First-principles data

PBEsol predicts that AlB4N5 in R3m has a frequency of the lowest Γ-point optical mode (negative values denote imaginary frequencies) of 173.3 1/cm, an average ε∞ of 4.834, a directionally averaged lattice thermal conductivity κL at room temperature of 204.5 W/m·K, a phonon thermal conductivity perpendicular to the c-axis at room temperature of 268.3 W/m·K, an average κL at room temperature (isotopically pure) of 248.1 W/m·K and a n∞ (orientational average) of 2.199.
LAK predicts that Fe2Al3Ga in C2 (-0.5% biaxial strain in the (001) plane) has a computed min. direct gap of 0.732 eV.
PBEsol+SOC gives cubic manganese silicide (MnSi₄) in Im3̄m a magnetic moment per atom of 0.2 μB/atom.
PET-OMAD-S (machine-learned potential) predicts that trigonal yttrium hafnium nitride (Y₂HfN₃) in P3̄m1 (remark: without LO-TO splitting) has a highest optical phonon frequency at Γ of 525 1/cm.
PBEsol predicts that trigonal vanadium rhenium tungsten phosphide (V₃ReW₂P₆) in P3̄1m has a formation energy from the elements of -0.7 eV/atom.
r2SCAN predicts that tetragonal intermetallic AuInSn₂ in P4/mmm has a V/N of 24 Å³ per atom.
LDA gives rhombohedral strontium scandium bismuth oxide (Sr₂ScBiO₆) in R3̄ an average ε∞ of 4.866, a n∞ (orientational average) of 2.206 and a birefringence (ne − no) of -0.021.
PBEsol+D3 gives tetragonal Ba₂Cs₂AsSb in P4mm (external pressure of 0.5 GPa) a computed band gap Eg of 0.9 eV.
mBJ predicts that orthorhombic lead zinc sulfide (Pb₂ZnS₃) in Immm (remark: doubtful) has a hole eff. mass (directional harmonic avg.) of 0.347 m0.
PBEsol gives monoclinic Al₅GaSb₅As in Cm a formation energy from the elements of -0.2 eV/atom.
PBEsol predicts that tetragonal intermetallic NiCu₂Al in I4/mmm has a C13 of 142.0 GPa, a C33 of 217.6 GPa, a C44 of 87.09 GPa, an isotropically averaged Drude plasma energy of 7.168 eV, an in-plane Drude plasma frequency of 7.144 eV and an unscreened plasma frequency along c of 7.216 eV.
WC predicts that stannite CuZn2InS4 in I-42m (+1.6% uniaxial strain along [110]) has a computed band gap Eg of 0.6 eV.
optB88-vdW gives HfMoN2 in Pnnm (remark: doubtful: it includes the strain energy of another functional's geometry) a formation energy from the elements of -1.3 eV/atom.
PET-OMat-S (machine-learned potential) predicts that tetragonal cadmium thallium chloride (CdTlCl) in P4/nmm has a V/N of 32 Å³ per atom.
LDA gives cubic barium scandium ruthenium oxide (Ba₂ScRuO₆) in Fm3̄m (remark: not the ground state) a magnetic moment per atom of 0.2 μB/atom.
HISS predicts that cubic intermetallic W₃Rh in Pm3̄m has a D(E) averaged from about 0.2 eV below to about 0.2 eV above EF of 0.754 states/eV per atom and an average electron speed at the Fermi level of 6.567 10⁵ m/s.
HSE12s gives orthorhombic indium gallium antimonide (In₂Ga₃Sb₅) in Imm2 a computed min. direct gap of 0.492 eV. As measured, Ga0.6In0.4Sb (alloy, F-43m) has a band gap of 0.4 eV (polycrystal, 300 K, electrical and optical).
PBEsol predicts that monoclinic scandium indium aluminum nitride (Sc₂InAlN₄) in P2/m (remark: doubtful) has a hole eff. mass (directional harmonic avg.) of 0.841 m0.
PBEsol+SOC predicts that TaMnPt2 in Fmmm has a magnetic moment per atom of 0.7 μB/atom.
rVV10 gives hexagonal GeHgSeTe in P6̄m2 a formation energy from the elements of 0.0 eV/atom.
r2SCAN predicts that monoclinic BaSeI in C2/m has a V/N of 40 Å³ per atom.
HSE06 gives orthorhombic SiO₂ (silicon dioxide) in C222₁ (external pressure of 2 GPa) a computed band gap Eg of 7.7 eV. When SiO2 (phase not stated) at ambient pressure is measured, the band gap is 9.0 eV (indirect).
Stillinger-Weber (force field) predicts that orthorhombic cadmium mercury zinc telluride (CdHg₂ZnTe₄) in Amm2 has a transverse sound velocity vt of the polycrystalline aggregate of 1.577 km/s and a Debye temperature from elastic wave velocities of 165.2 K.
PBEsol predicts that rhombohedral ZnFr₄AsP in R3m has a formation energy from the elements of -0.3 eV/atom.